Simulation summary

1. HfZrO4 in Cmmm, sheared by +6.75% between the [100] and [010] axes: GW (G₀W₀@PBE) theoretical lowest direct band-gap energy E_dir 5.189 eV
2. LuYTa2O8 in C2: PBE0+D3(BJ) theoretical lowest direct band-gap energy E_dir 6.575 eV
3. GeBi2Te4, sheet: PBEsol theoretical lowest direct band-gap energy E_dir 0.646 eV
4. Hf2N2S in P63/mmc, -4.5% biaxial strain in the (0001) plane, other dimensions held: r²SCAN+rVV10 theoretical lowest direct band-gap energy E_dir 2.577 eV